First-principles data

MgZnF4 (Cmmm), neutral H interstitial, under -2% of biaxial strain in the (001) plane ({001} on the underlying tetragonal axes), 24-atom cell
functional: DFT (LDA)
total magnetization of the cell: 1 Bohr magnetons
largest atomic spin magnetic moment: 0.540 Bohr magnetons

Pt2GeSi (Pmc21, no. 26)
functional: DFT-PBEsol
density of states N(E) averaged over approximately E_F ± 0.4 eV: 0.249 states/eV per atom

BiSbSe2Te (R3m, no. 160), two-dimensional structure, number of layers: 2
functional: r2SCAN+D3(BJ)
remark: doubtful
electron affinity: 4.21 eV

Li4AgCuSb2 (R3m), (11-20) surface, 9.2 Å film
functional: vdW-DF-C09
remark: doubtful: it includes the strain energy of another functional's geometry
E_surf: 0.77 J/m^2

SbPO5 (C2/c, no. 15)
functional: SevenNet-l3i5 (machine-learned potential)
formation energy: -1.76 eV atom⁻¹

Ti2VN3 (I4/mmm)
functional: r2SCAN+rVV10
density of states N(E) averaged over approximately E_F ± 0.2 eV: 0.522 states/eV per atom

tin sulfide (SnS2), two-dimensional structure
functional: DFT-PBEsol
a-axis length: 3.646 angstrom
mean distance to the closest neighbouring atom: 2.570 angstrom
geometric thickness (center to center of the outermost atoms): 2.949 angstrom
mean separation ⟨d⟩ between tin and its 6 closest neighbors: 2.570 angstrom

scheelite-type ZrGeO4(001) surface, thickness t = 10.5 Å
functional: rigid-ion Morse (force field)
E_surf: 1.44 J/m^2